Calculated properties

Calculations on F bound to the Al vacancy in AlSc (space group Pm-3m) (F coordination: 1 Al + 4 Sc, incl. E_f(V_Al) vs. elemental Al, F source: HF, H2 released) with PBEsol on rescaled r²SCAN geometries (remark: not checked against measurements) yield a solution energy without ZPE correction of 0.14 eV and an E_sol incl. r2SCAN ZPE of 0.07 eV. Calculations on one Kr atom in threefold-coordinated (sp²) amorphous BN (guest in the most stable position of one cell, its centre 3.13 Å from the nearest atom of the empty glass, nearest guest–host pair Kr–B at 3.16 Å) with PBE0-D3(BJ) on r²SCAN+rVV10 geometries (remark: not checked against measurements; the glass is a bond-switching model) yield a solution energy E_sol (gas-phase reference, negative = bound) of -0.21 eV. Calculations on amorphous LaAlO3 with one added Cu atom (total charge -1, E_F halfway between the band edges, sample mean over cells with the metal at each cell's lowest-energy site) with r2SCAN (remark: not checked against measurements; a learned potential made the glass) yield a formation energy in the Cu-rich limit (bulk Cu reference) of 3.30 eV and an incorporation energy relative to an isolated Cu atom of -0.60 eV. Calculations on an extra Sb atom in porous organosilicate dielectric (SiCOH) with 2 CH3 : 3 Si (total charge -1, E_F halfway between the band edges, sample mean over cells with the metal at each cell's lowest-energy site) with PBEsol on r²SCAN geometries (remark: not checked against measurements; the glass is a bond-switching model) yield a formation energy in the Sb-rich limit (bulk Sb reference) of 3.71 eV and an incorporation energy relative to an isolated Sb atom of 0.61 eV. With r2SCAN, we obtain for amorphous SiO2 with one added Ge atom (total charge +1, E_F halfway between the band edges, sample mean over cells with the metal at each cell's lowest-energy site) (remark: not checked against measurements; a learned potential made the glass) a formation energy in the Ge-rich limit (bulk Ge reference) of 2.92 eV and an incorporation energy relative to an isolated Ge atom of -0.96 eV. With optB86b-vdW on r²SCAN geometries, we obtain for Cu at the Ti position in titanium monocarbide (space group Fm-3m) (chemical potentials bounded by the elemental phases or spontaneous vacancy formation, competing compounds not considered) (remark: not checked against measurements) a heat of solution of bulk copper at the Ti-rich limit of 5.31 eV and a heat of solution of bulk copper at the C-rich limit of 4.45 eV. With r²SCAN+rVV10 on rescaled r²SCAN geometries, we obtain for the N–vacancy complex in zirconium (space group P63/mmc) (N coordination: 5 Zr, incl. E_f(vacancy), N source: NH3, H2 released) (remark: not checked against measurements; a site further from the vacancy may bind it more) a solution energy without ZPE correction of -0.35 eV and an E_sol incl. r2SCAN ZPE of -0.79 eV. Calculations on one CO2 molecule in organosilicate glass (SiCOH) with 25% of its bridges as Si-CH2-Si (Si32C16O48H32 model) (guest in the most stable position of one cell, its centre 3.02 Å from the nearest atom of the empty glass, nearest guest–host pair O–H at 2.64 Å) with PBE0-D3(BJ) on r²SCAN+rVV10 geometries (remark: not checked against measurements; the glass is a bond-switching model) yield a solution energy E_sol (gas-phase reference, negative = bound) of -0.40 eV.